First-principles data

Formula, Space group, Theory, Energy of formation [eV per atom]
Sr2PuCl8, C2/m, r²SCAN+rVV10, -2.53
Eu₂Zn₂GeSi, P-6m2, DFT-r2SCAN, -0.62
NbWIr₂, P4/mmm, DFT-r2SCAN, -0.43
Na₂LiSbCl₆, R3, r²SCAN+rVV10, -1.69
BiCoPtO₆, P-31c, r²SCAN+U, -0.95
TiNbCu, P2₁/m, DFT-r2SCAN, -0.02
Nd5Cu5O13, P2/m, DFT-r2SCAN, -2.30
Sc₂NiZn₁₆, R3m, DFT-r2SCAN, -0.21
Ba₂Rh₃InSn₄, P-4m2, DFT-r2SCAN, -0.57
AgAu₇Ga₂Sb₂, I4/mmm, DFT-r2SCAN, -0.04
TaIr2, Cmmm, DFT-r2SCAN, -0.72
Rb₄SiSe₄, P4₂/nmc, r²SCAN+rVV10, -1.25
ThRhBi, F-43m, r²SCAN+rVV10, -0.96
C13H11N, P21, r²SCAN+rVV10, -0.02
Cs₄Sb₂S₅, Cm, r²SCAN+rVV10, -1.06
HgPuCl₆, C2/m, r²SCAN+rVV10, -1.60
Cu₂MoSe₄, I-42m, r²SCAN+rVV10, -0.39
SrRhPdSb₂, P4/nmm, DFT-r2SCAN, -0.82
BaPt₂Bi₂, I4/mmm, r²SCAN+rVV10, -0.62
Zr₄Fe₃Al₁₆, P4/mmm, DFT-r2SCAN, -0.38
C₄H₄O₂, P-1, r²SCAN+rVV10, -0.28
Na₂ScNpS₄, P2/m, DFT-r2SCAN, -1.95
Cr2CoNi, Pmmm, DFT-r2SCAN, 0.12
C9H7ClF3NO4S, P-1, r²SCAN+rVV10, -0.58